First-principles data

| crystal | space group | case | functional | density [g/cm³] | cohesive energy [eV/atom] | states at Fermi level [per eV per atom] |
|---|---|---|---|---|---|---|
| C15 LaOs2 | Fd-3m | no spin | r2SCAN | 14.99 | 6.70 | 1.069 |